First-principles data

GGA-PBE predicts that a neutral N vacancy (next to 6 Al) in GaAl3N4 (R-3m) (32-atom cell) has an average outward relaxation of the first-neighbor shell around the defect of 0.012 Å and a largest displacement magnitude among host-lattice atoms of 0.031 Å. GGA-PBEsol predicts that neutral Sb_Na (site 2 of 2) in hexagonal Na6HgSb (No. 187) (24-atom host supercell) has an average outward relaxation of the first-neighbor shell around the defect of -0.099 Å and a largest displacement magnitude among host-lattice atoms of 0.979 Å. GGA-PBE gives neutral V_In in rhombohedral InAlPAs (No. 160) (28-atom host supercell) an average outward relaxation of the first-neighbor shell around the defect of -0.358 Å and a largest displacement magnitude among host-lattice atoms of 0.534 Å. GGA-PBEsol gives neutral V_Si in jadeite (NaAlSi2O6) (40-atom host supercell) an average outward relaxation of the first-neighbor shell around the defect of 0.042 Å and a largest displacement magnitude among host-lattice atoms of 0.277 Å. r2SCAN+D3(BJ) gives neutral V_S (site 3 of 7) in monoclinic W4SeS7 (No. 8) (24-atom host supercell) an average outward relaxation of the first-neighbor shell around the defect of -0.042 Å and a largest displacement magnitude among host-lattice atoms of 0.049 Å. r2SCAN+D3(BJ) predicts that neutral V_Mo (next to 3 Se and 3 Te) in trigonal WMoSe3Te (No. 156) (36-atom host supercell) has an average outward relaxation of the first-neighbor shell around the defect of -0.029 Å and a largest displacement magnitude among host-lattice atoms of 0.180 Å. GGA-PBE gives neutral Hf_Si (site 2 of 2) in tetragonal HfTiSi2O8 (No. 119) (36-atom host supercell) an average outward relaxation of the first-neighbor shell around the defect of 0.209 Å and a largest displacement magnitude among host-lattice atoms of 0.487 Å. GGA-PBEsol predicts that neutral C_Al in cubic Ti3AlC (No. 221) (35-atom host supercell) has an average outward relaxation of the first-neighbor shell around the defect of 0.012 Å and a largest displacement magnitude among host-lattice atoms of 0.079 Å. PBE+D3(BJ) predicts that neutral Vac_S (site 2 of 5) in monoclinic W2V2S5Te3 (No. 8) (24-atom host supercell) has an average outward relaxation of the first-neighbor shell around the defect of 0.095 Å and a largest displacement magnitude among host-lattice atoms of 0.165 Å. GGA-PBEsol predicts that a neutral Al-on-Ti antisite in TiAl (P-6m2) (36-atom cell) has an average outward relaxation of the first-neighbor shell around the defect of 0.043 Å and a largest displacement magnitude among host-lattice atoms of 0.054 Å. GGA-PBEsol gives neutral V_C (next to 4 Si) in monoclinic SnSi4C3Ge2 (No. 8) (30-atom host supercell) an average outward relaxation of the first-neighbor shell around the defect of -0.219 Å and a largest displacement magnitude among host-lattice atoms of 1.443 Å. GGA-PBEsol gives neutral V_Si in hexagonal WSiC2 (No. 186) (32-atom host supercell) an average outward relaxation of the first-neighbor shell around the defect of 0.253 Å and a largest displacement magnitude among host-lattice atoms of 0.394 Å.